Calculated properties

Task: estimate the r2SCAN meta-GGA result for Ru5CoMn2 (Pmm2, no. 25) (remark: the magnetic order is undecided).
Answer: maximum local moment m_max 3.39 Bohr magnetons, magnetization 0.00 T, magnitude of the spin polarization at the Fermi level 0.00 % and E(lowest non-FM order) − E(FM) -220 meV per magnetic atom

Q: What does r2SCAN meta-GGA give for Co3Ta (Pmma, no. 51) (no spin)?
A: The formation enthalpy is 0.12 eV/atom.